transition-state theory on r2SCAN-D4//PBE0-D3(BJ) predicts that the gas-phase reaction TaI5 + HF → TaFI4 + HI (remark: not checked against measurements; the barrier from the reactants' complex may be much higher) has a log10 of the effective first-order rate constant in s⁻¹ for 100 Pa of coreactant at 200 °C of 3.6, a log10 of the effective first-order rate constant in s⁻¹ for 100 Pa of coreactant at 300 °C of 3.5 and a log10 of the effective first-order rate constant in s⁻¹ for 100 Pa of coreactant at 400 °C of 3.4. ωB97M-V/SMD//B3LYP-D4 with 12 explicit outer waters plus a DLPNO-CCSD(T) correction found without them gives the reaction [Cu(H2O)4]⁺ + C6H4N3⁻ ⇌ [Cu(C6H4N3)(H2O)] + 3 H2O in aqueous solution (ligand, in any protonation state: benzotriazole) (remark: the same calculation in ωB97M-V/SMD missed its lab check; the method's mean absolute error on like measurements is 2.3 log units) a lg K for complex formation at 25 °C of 11.4. PBE0-D3(BJ)//ωB97X-D3(BJ) gives the gas-phase dissociative electron attachment e⁻ + Ge(vinyl) → Ge + C2H3⁻ (remark: not checked against measurements; an atom's spin-orbit lowering may be too small) a 0 K thermochemical limit for the reaction of 2.49 eV. r²SCAN gives the vacancy-hydrogen pair (V(In)–H(i)) in CuAu-type In0.5Ga0.5As (ordered alloy, lowest-energy configuration for each charge state) (remark: not checked against measurements) a lowest eigenvalue of the elastic dipole tensor in charge state -1, with the Fermi level at the VBM (positive for lattice expansion) of -12.9 eV, an intermediate principal component of the defect elastic dipole in charge state -1, Fermi energy at the valence-band maximum, positive for a defect that expands the host of -7.1 eV and a largest principal elastic dipole component, q = -1, Fermi level referenced to and set at the VBM (positive sign for lattice dilation) of -2.1 eV. transition-state theory on rev-vdW-DF2//r2SCAN+rVV10 gives trichloro(propyl)silane adsorbed on TiN(100) (clean surface) (10 Pa gas pressure, 1.16 nm² cell) (remark: not checked against measurements) a log10 of the fractional coverage of physisorbed or chemisorbed intact molecules in equilibrium with the gas at 250 °C, not counting reactions of -0.2. r2SCAN+rVV10 gives the reaction Hacac → acac* + H* (by O-H scission, opening one of the surface's Si-O bonds; Hacac = acetylacetone (enol)) on amorphous SiO2 with 4.1 OH per nm² (1.45 nm² cell) (remark: not checked against measurements; one patch of a glass that a learned potential made; the slab has a lower form) an energy of the adsorbed products relative to the separated reactants of -0.96 eV. ωB97M-V//PBE0-D3(BJ) predicts that the gas-phase reaction Ga(NMe2)3 + H2O → Ga(NMe2)2(OH) + HNMe2 (remark: not checked against measurements; the reactants first form a complex; the barrier from the reactants' complex may be much higher) has a ΔH‡ (298 K), one step, relative to separated reactants of -18.9 kJ mol⁻¹, a one-step Gibbs free energy barrier at 298 K and 1 bar relative to the separated reactants of 25 kJ mol⁻¹, a one-step Gibbs free energy barrier at 500 K and 1 bar relative to the separated reactants of 55 kJ mol⁻¹ and a one-step Gibbs free energy barrier at 700 K and 1 bar relative to the separated reactants of 85 kJ mol⁻¹. ωB97M-V/C-PCM//B3LYP-D4 gives the aqueous oxidation of the Si-H bond of SiH(SiH3)2-H (a cluster model of silicon) by H2O2 with F⁻ (3 additional explicit water molecules, 1 M preassociated etchant, stepwise oxidation) (remark: this method missed its lab check) a G_rel of the reactant complex (RC) at 25 °C, with the infinitely separated reactants set to zero of 31.9 kJ mol⁻¹, a Gibbs free energy of the first transition state (Si-F bond formation) relative to the separated reactants at 25 °C of 58.9 kJ mol⁻¹, a free energy of the adduct intermediate relative to the isolated reactants at 25 °C of 49.3 kJ mol⁻¹, a relative Gibbs energy of TS2 at 25 °C (forming H-O, breaking Si-H and O-O, transferring H, separated reactants = 0) of 127.4 kJ mol⁻¹ and a Gibbs free energy of the product complex relative to the separated reactants at 25 °C of -380.8 kJ mol⁻¹. r2SCAN with semicore states predicts that an O atom (bonded to 4 In at 2.14 to 2.31 Å) in amorphous In2O3 (a-In2O3) (quenched, defect-free, sample ID 3) (remark: such values missed their lab check; a learned potential made the glass) has a ¹⁷O quadrupolar coupling constant C_Q of 5.52 MHz. GGA-PBEsol gives migration of the fluorine interstitial in rhombohedral lanthanum aluminum oxide in R-3c (path: the lowest for long-range travel, charge -1) (remark: rough, as the host's stress is far from linear; a rival form or path lies close; depends on the cell's size; not checked against measurements) a ΔVm (> 0 if the migration barrier rises under compression) of 5.3 Å3, a strain derivative of the migration barrier for biaxial strain in the (001) plane (tensile positive) of -431 meV/%, a minimum strain derivative of the migration barrier over orientations, uniaxial stress along [100] (tensile strain positive) of -181 meV/% and an upper limit over orientations of the slope of hopping barrier versus tensile strain, uniaxial loading along [100] of 95 meV/%. ωB97X-D3(BJ) predicts that gaseous NiCp2 (name: bis(cyclopentadienyl)nickel) has a Ni–C distance (center to ligand) of 2.196 angstrom and an angle between the Ni–Cp centroid vectors of 180 deg. optB88-vdW//r2SCAN+rVV10 predicts that the reaction O-H* + TiCl4 → O-TiCl3* + HCl on amorphous TiO2 with 4.1 OH per 100 Å² of surface (1.46 nm² supercell) (remark: r2SCAN+rVV10 missed its lab check on barriers; a higher saddle may lie on the way; one patch of a glass that a learned potential made; the adsorbed molecule has a nearly broken bond) has a transition-state energy relative to the adsorbed state of 0.43 eV. CCSD(T)//ωB97X-D3(BJ) predicts that dissociative electron attachment to gas-phase SiClBr2I yielding SiClBrI⁻ + Br (remark: not checked against measurements) has a 0 K thermochemical limit for the reaction of 0.60 eV. rev-vdW-DF2 predicts that the reaction Ti(N(CH3)2)3(Cp)* → Ti(N(CH3)2)2(Cp)* + N(CH3)2* on Si-terminated C54-TiSi2(111) (remark: this method puts whole depositions too far uphill) has a reaction energy at infinite separation of the adsorbed species of -1.01 eV. r2SCAN+rVV10 gives the reaction Ge-H* + SiH2Cl2 → Ge-Cl* + SiH3Cl on H-terminated Si0.5Ge0.5(100)-(2×1) (one H per dimer atom) (1.22 nm² supercell) (remark: this method missed its lab check on barriers; one random arrangement of the alloy) a transition-state energy relative to the adsorbed state of 1.36 eV and an apparent barrier (transition state vs. separated reactants) of 1.06 eV. a collision-limit estimate on ωB97M-V//PBE0-D3(BJ) predicts that the gas-phase reaction AlF3(OMe2) → AlF3 + Me2O (remark: not checked against measurements) has a log10 of the upper limit to the high-pressure-limit rate constant (s⁻¹) at 200 °C of 1.2, a log10 of the upper limit to the high-pressure-limit rate constant (s⁻¹) at 300 °C of 4.0 and a log10 of the upper limit to the high-pressure-limit rate constant (s⁻¹) at 400 °C of 6.0.